Crystal	Space group	Theory	Remark	Result
manganese fluoride MnF$_{4}$	Cmce, No. 64	r²SCAN+U	the crystal is unstable	decomposition energy per F$_{2}$ released 1.57 eV per molecule
aluminum tin fluoride Al$_{3}$Sn$_{2}$F$_{17}$	Cm, No. 8	DFT-r2SCAN	the crystal is unstable	decomposition energy per F$_{2}$ released 4.46 eV per molecule
lead hafnium fluoride PbHfF$_{8}$	I-4m2, No. 119	DFT-r2SCAN	the crystal is unstable	decomposition energy per F$_{2}$ released 1.63 eV per molecule
scandium tin fluoride ScSnF$_{7}$	Imma, No. 74	DFT-r2SCAN	the crystal is unstable	decomposition energy per F$_{2}$ released 5.34 eV per molecule
beryllium palladium fluoride BePdF$_{6}$	P2$_{1}$/c, No. 14	DFT-r2SCAN	-	decomposition energy per F$_{2}$ released 1.77 eV per molecule; mass loss as F$_{2}$ in the first decomposition step 8.3 %
manganese titanium fluoride MnTi$_{2}$F$_{9}$	P-3m1, No. 164	DFT-r2SCAN	the crystal is unstable	decomposition energy per F$_{2}$ released 7.84 eV per molecule
AgF3	P6122	DFT-r2SCAN	the crystal is unstable	decomposition energy per F$_{2}$ released 0.88 eV per molecule